Zn(BH4)2 (I4122)
functional: DFT-HSE06
calculated least direct gap: 6.67 eV
calculated band gap with spin-orbit coupling: 6.23 eV

W3MoSe2S6 (P-6m2)
functional: r2SCAN+rVV10
electron mass (in the ab plane): 0.45 m_e

rhombohedral K2TlBiF6 (R3, No. 146)
functional: DFT-r2SCAN
hole mass (in the ab plane): 1.4 m_e
hole mass (along c): 1.9 m_e

trigonal KMgAsI6 (P312, No. 149)
functional: r2SCAN+rVV10
band centre from the valence band top (filled shells, I 5p): -1.26 eV

monoclinic Au4GaSn2Sb (P2/m, No. 10)
functional: DFT-r2SCAN
plasma frequency: 8.48 eV
rms Fermi velocity: 11.8 ×10⁵ m/s
resistivity times mean free path: 8.57 ×10⁻¹⁶ Ω m²
lowest plasma frequency: 7.99 eV
highest plasma frequency: 8.80 eV
resistivity times mean free path along best axis: 7.82 ×10⁻¹⁶ Ω m²

tetragonal La4Cu3O4Se4 (I-42m, No. 121)
functional: DFT-r2SCAN
magnetic moment: 0.0 μB/atom

triclinic Mg2Pd3Zn6 (P-1, No. 2)
functional: DFT-r2SCAN
field gradient Vzz (Mg): -0.72 ×10²¹ V/m²
field gradient's asymmetry (Mg): 0.97
quadrupole coupling size (Mg): 3.46 MHz
highest NQR line (Mg): 0.920 MHz

trigonal SrCaNiF6 (P-31c, No. 163)
functional: r2SCAN+U
shear modulus: 24.9 GPa
Young's modulus: 66.5 GPa
Poisson ratio: 0.33
density: 3.62 g/cm³
hydrostatic bulk modulus: 64.3 GPa
universal anisotropy index: 1.4

monoclinic TiTeSe (P2/m, No. 10)
functional: r2SCAN+rVV10
mean Bader basin volume (Ti): 10.2 Å³
mean Bader basin volume (Te): 35.1 Å³
mean Bader basin volume (Se): 29.2 Å³

monoclinic Na3ScCr2S6 (C2/m, No. 12)
functional: DFT-r2SCAN
electron mass (along a): 3.2 m_e
electron mass (along b): 3.5 m_e

ScNiAs (P63mc)
functional: DFT-r2SCAN
volume: 15 Å³/atom

orthorhombic Sc4TeSe2 (Cmcm, No. 63)
functional: DFT-r2SCAN
interband ε2 (3 eV): 4.9
interband ε2 (5 eV): 7.4

rhombohedral LiBiF6 (lithium hexafluorobismuthate) (R-3, No. 148)
functional: r2SCAN shifted to the HSE06 gap
refractive index at long wavelengths: 1.55
electronic permittivity: 2.41
refractive index at 589 nm: 1.57
birefringence at long wavelengths: 0.000
birefringence at 589 nm: 0.000
Abbe number: 38

tetragonal CaAu2Zn6 (P4/mmm, No. 123)
functional: DFT-r2SCAN
states at Fermi level with spin-orbit coupling: 0.29 per eV per atom

tetragonal MnIr4Ga3 (I4/mmm, No. 139)
functional: DFT-r2SCAN
shear modulus: 99.6 GPa
Young's modulus: 263 GPa
Poisson ratio: 0.32
density: 15.5 g/cm³
hydrostatic bulk modulus: 241 GPa
universal anisotropy index: 0.15

monoclinic SrP5 (P2_1, No. 4)
functional: DFT-r2SCAN
electron density of states mass: 1.0 m_e
effective density of conduction states at 300 K: 2.5e+19 per cm³
distance to the next conduction band: 0.53 eV
hole mass: 1.5 m_e
hole density of states mass: 2.8 m_e
effective density of valence states at 300 K: 1.2e+20 per cm³

orthorhombic Cs5Au4Br (Immm, No. 71)
functional: DFT-r2SCAN
energy above hull: 53 meV/atom
cohesive energy: 2.49 eV/atom
density: 5.27 g/cm³
formation energy with spin-orbit coupling: -0.594 eV/atom

cubic RhIrSi (F-43m, No. 216)
functional: DFT-r2SCAN
reflectance (450 nm): 53 %
reflectance (550 nm): 63 %
reflectance (633 nm): 67 %
reflectance (650 nm): 68 %

Gd2ThP3 (Immm)
functional: DFT-r2SCAN
states at Fermi level with spin-orbit coupling: 0.27 per eV per atom

orthorhombic Tl3Se2S (Immm, No. 71)
functional: r2SCAN+rVV10
band centre from the Fermi level (filled shells, S 3p): -2.85 eV

triclinic C14H14N2O2S2 (P-1, No. 2)
functional: r2SCAN+rVV10 shifted to the HSE06 gap
onset of direct absorption at 1 per μm: 4.01 eV
calculated onset above band gap: 0.06 eV
onset of direct absorption at 10 per μm: 4.37 eV
direct absorption at 589 nm: 0.00 per μm
efficiency of an ideal solar cell 0.5 μm thick by direct absorption: 0.0 %

triclinic Ti6CCl12 (P1, No. 1)
functional: r2SCAN+U
electron mass (along c): 6.5 m_e

NbPtGa (P-6m2)
functional: DFT-r2SCAN
interband ε2 (3 eV): 16
interband ε2 (5 eV): 17

Ag2MnSnS4 (Pmn21)
functional: DFT-r2SCAN
sizes of spin moments (with spin-orbit coupling, Mn): 4.18 μB